Zr3N2 [R-3c] was studied in r2SCAN, where its shear modulus μ equals 122 GPa and its Young modulus equals 306 GPa.

ordered Hf₀.₅Ti₀.₅N [R-3m] was studied in r2SCAN, where its shear modulus μ equals 178 GPa and its Young modulus equals 439 GPa.

SrPd₂P₂ [I4/mmm] was studied in r²SCAN+rVV10, where its shear modulus μ equals 56 GPa and its Young modulus equals 146 GPa.

Within r2SCAN, Mn6CoRu [Cmmm] is found to have a shear modulus μ of 76 GPa and a Young modulus of 188 GPa.